Computed values

| crystal | system | method | remark | result |
|---|---|---|---|---|
| ferroelectric orthorhombic hafnium oxide | silicon substituting for hafnium, charge -1, spin 1/2, about C1 symmetry, nucleus: O with 1 Si at 1.71 Å and 2 Hf at 2.11 to 2.23 Å, 1.71 Å from the atom with the most spin | PBEsol on HSE06 geometries | the electron may be partly the host's own | ¹⁷O hyperfine coupling (A$_{xx}$ + A$_{yy}$ + A$_{zz}$)/3 -49.6 MHz; anisotropic ¹⁷O hyperfine coupling constant b (A∥ = a + 2b) -7.09 MHz; ¹⁷O quadrupole coupling constant 3.07 MHz; spin-up minus spin-down electron count in the atom's Voronoi cell 0.049 electrons |
| alpha-quartz silica | pair made of hydrogen at an interstitial site and nitrogen substituting for oxygen, charge -1, spin 1/2, about C1 symmetry, nucleus: O with 2 Si at 1.60 to 1.62 Å, 3.63 Å from the atom with the most spin | r2SCAN on HSE06 geometries | this charge is never the stable one; in a test radical the isotropic part was over 25% off the all-electron value | ¹⁷O hyperfine coupling (A$_{xx}$ + A$_{yy}$ + A$_{zz}$)/3 -15.6 MHz; anisotropic ¹⁷O hyperfine coupling constant b (A∥ = a + 2b) -0.44 MHz |